1. tetragonal As3CsMg2Zn2 (P-4m2), Va_Mg[0], supercell size: 32 atoms: hybrid DFT (HSE06) calculated largest energy gap near the Fermi level 1.367 eV, calculated energy gap between occupied and unoccupied states 0.000 eV
2. trigonal Al2GdSi2 (P-3m1), (11-20)-oriented surface, d_slab = 4.2 Å: DFT (PBEsol) electron work function 3.96 eV
3. monoclinic Cu2InS2Se (Cc): DFT (PBEsol) Debye temperature ΘD from the average sound velocity 255.0 K
4. Sr2LaNbN4 (Pmn21), neutral N vacancy (site 2 of 3), 32-atom cell, from the pure elements: DFT (r2SCAN) formation energy 3.49 eV